Crystal & Symmetry & Functional & Result \\
\hline
intermetallic Hf$_6$NiBi$_2$ & P$\bar{6}$2m, hexagonal & Eliashberg theory (on r²SCAN's linear response, with PBEsol's spin-orbit correction) & product λ⟨ω²⟩ of EPC constant and mean square phonon frequency in r2SCAN, with any SOC correction 75 meV²; logarithmic moment ω$_{log}$ of the Eliashberg spectral function at the r2SCAN level, after any spin-orbit correction 11.3 meV \\
indium titanium nitride (InTi$_4$N$_3$) & P6$_3$/mmc, hexagonal & r2SCAN & product λ⟨ω²⟩ of EPC constant and mean square phonon frequency in r2SCAN, with any SOC correction 325 meV²; logarithmic moment ω$_{log}$ of the Eliashberg spectral function at the r2SCAN level, after any spin-orbit correction 32.5 meV \\
barium niobium oxide (Ba$_2$Nb$_5$O$_9$) & P4/mmm, tetragonal & r2SCAN & product λ⟨ω²⟩ of EPC constant and mean square phonon frequency in r2SCAN, with any SOC correction 363 meV²; logarithmic moment ω$_{log}$ of the Eliashberg spectral function at the r2SCAN level, after any spin-orbit correction 33.3 meV; μ₀H_c(0 K) 0 mT \\
La2PtSi2 & C2/m & Eliashberg theory (on r²SCAN's linear response, with PBEsol's spin-orbit correction) & product λ⟨ω²⟩ of EPC constant and mean square phonon frequency in r2SCAN, with any SOC correction 110 meV²; logarithmic moment ω$_{log}$ of the Eliashberg spectral function at the r2SCAN level, after any spin-orbit correction 12.6 meV \\
delta′-NbN & P63/mmc & r2SCAN & product λ⟨ω²⟩ of EPC constant and mean square phonon frequency in r2SCAN, with any SOC correction 314 meV²; logarithmic average phonon frequency ω$_{log}$ 31.7 meV \\
ThTaC2 & Pnma & Eliashberg theory (on r²SCAN's linear response, with PBEsol's spin-orbit correction) & product λ⟨ω²⟩ of EPC constant and mean square phonon frequency in r2SCAN, with any SOC correction 817 meV²; logarithmic moment ω$_{log}$ of the Eliashberg spectral function at the r2SCAN level, after any spin-orbit correction 28.3 meV \\
LaZnAl3 & I4mm & r2SCAN & product λ⟨ω²⟩ of EPC constant and mean square phonon frequency in r2SCAN, with any SOC correction 129 meV²; logarithmic average phonon frequency ω$_{log}$ 17.3 meV \\
intermetallic Sr$_2$PtGa & R3m, rhombohedral & Eliashberg theory (on r²SCAN's linear response, with PBEsol's spin-orbit correction) & product λ⟨ω²⟩ of EPC constant and mean square phonon frequency in r2SCAN, with any SOC correction 55 meV²; logarithmic moment ω$_{log}$ of the Eliashberg spectral function at the r2SCAN level, after any spin-orbit correction 8.3 meV \\
As2 S1 Sc3 & Immm, orthorhombic & r2SCAN & product λ⟨ω²⟩ of EPC constant and mean square phonon frequency in r2SCAN, with any SOC correction 155 meV²; logarithmic average phonon frequency ω$_{log}$ 24.7 meV \\
barium gold silicide (Ba$_2$Au$_3$Si) & Fmmm, orthorhombic & Eliashberg theory (on r²SCAN's linear response, with PBEsol's spin-orbit correction) & product λ⟨ω²⟩ of EPC constant and mean square phonon frequency in r2SCAN, with any SOC correction 114 meV²; logarithmic moment ω$_{log}$ of the Eliashberg spectral function at the r2SCAN level, after any spin-orbit correction 9.7 meV \\
intermetallic MgZr$_2$Ga$_2$ & P4/mbm, tetragonal & r2SCAN & product λ⟨ω²⟩ of EPC constant and mean square phonon frequency in r2SCAN, with any SOC correction 104 meV²; logarithmic moment ω$_{log}$ of the Eliashberg spectral function at the r2SCAN level, after any spin-orbit correction 16.0 meV; depairing current density J$_d$ of the defect-free crystal 0.00 MA/cm² \\
D022 NbGa$_3$ & - & r2SCAN & product λ⟨ω²⟩ of EPC constant and mean square phonon frequency in r2SCAN, with any SOC correction 58 meV²; logarithmic moment ω$_{log}$ of the Eliashberg spectral function at the r2SCAN level, after any spin-orbit correction 19.2 meV \\
Y2NiGaSn5 & Amm2 & Eliashberg theory (on r²SCAN's linear response, with PBEsol's spin-orbit correction) & product λ⟨ω²⟩ of EPC constant and mean square phonon frequency in r2SCAN, with any SOC correction 78 meV²; logarithmic moment ω$_{log}$ of the Eliashberg spectral function at the r2SCAN level, after any spin-orbit correction 11.9 meV \\
intermetallic LiSc$_3$Ru$_2$ & P4/mmm, tetragonal & r2SCAN & product λ⟨ω²⟩ of EPC constant and mean square phonon frequency in r2SCAN, with any SOC correction 115 meV²; logarithmic moment ω$_{log}$ of the Eliashberg spectral function at the r2SCAN level, after any spin-orbit correction 18.1 meV \\
ScO & Pmmn & r2SCAN & product λ⟨ω²⟩ of EPC constant and mean square phonon frequency in r2SCAN, with any SOC correction 330 meV²; logarithmic moment ω$_{log}$ of the Eliashberg spectral function at the r2SCAN level, after any spin-orbit correction 33.1 meV \\
Hf3AlN & Cmcm & Eliashberg theory (on r²SCAN's linear response, with PBEsol's spin-orbit correction) & product λ⟨ω²⟩ of EPC constant and mean square phonon frequency in r2SCAN, with any SOC correction 286 meV²; logarithmic moment ω$_{log}$ of the Eliashberg spectral function at the r2SCAN level, after any spin-orbit correction 18.4 meV \\
As3 Se1 Zr2 & P4mm, tetragonal & r2SCAN & product λ⟨ω²⟩ of EPC constant and mean square phonon frequency in r2SCAN, with any SOC correction 128 meV²; logarithmic moment ω$_{log}$ of the Eliashberg spectral function at the r2SCAN level, after any spin-orbit correction 17.8 meV \\
tetradymite-type Hf2PTe2 & R-3m & Eliashberg theory (on r²SCAN's linear response, with PBEsol's spin-orbit correction) & product λ⟨ω²⟩ of EPC constant and mean square phonon frequency in r2SCAN, with any SOC correction 128 meV²; logarithmic average phonon frequency ω$_{log}$ 12.7 meV \\
SrGe2 & P-3m1 & r2SCAN & product λ⟨ω²⟩ of EPC constant and mean square phonon frequency in r2SCAN, with any SOC correction 45 meV²; logarithmic moment ω$_{log}$ of the Eliashberg spectral function at the r2SCAN level, after any spin-orbit correction 12.8 meV; μ₀H_c(0 K) 0 mT \\
lanthanum zinc oxide (La$_4$Zn$_2$O) & I4/mmm, tetragonal & r2SCAN & product λ⟨ω²⟩ of EPC constant and mean square phonon frequency in r2SCAN, with any SOC correction 51 meV²; logarithmic average phonon frequency ω$_{log}$ 10.9 meV \\
intermetallic SrNi$_4$Cu$_8$ & I4/mmm, tetragonal & r2SCAN & product λ⟨ω²⟩ of EPC constant and mean square phonon frequency in r2SCAN, with any SOC correction 59 meV²; logarithmic moment ω$_{log}$ of the Eliashberg spectral function at the r2SCAN level, after any spin-orbit correction 17.0 meV \\
scandium copper phosphide (ScCu$_2$P$_2$) & P$\bar{3}$m1, trigonal & r2SCAN & product λ⟨ω²⟩ of EPC constant and mean square phonon frequency in r2SCAN, with any SOC correction 223 meV²; logarithmic average phonon frequency ω$_{log}$ 21.0 meV \\
intermetallic Nb$_5$W$_3$ & P4/mmm, tetragonal & Eliashberg theory (on r²SCAN's linear response, with PBEsol's spin-orbit correction) & product λ⟨ω²⟩ of EPC constant and mean square phonon frequency in r2SCAN, with any SOC correction 201 meV²; logarithmic moment ω$_{log}$ of the Eliashberg spectral function at the r2SCAN level, after any spin-orbit correction 15.1 meV \\
KAuSn & C2/m & Eliashberg theory (on r²SCAN's linear response, with PBEsol's spin-orbit correction) & product λ⟨ω²⟩ of EPC constant and mean square phonon frequency in r2SCAN, with any SOC correction 43 meV²; logarithmic moment ω$_{log}$ of the Eliashberg spectral function at the r2SCAN level, after any spin-orbit correction 7.1 meV \\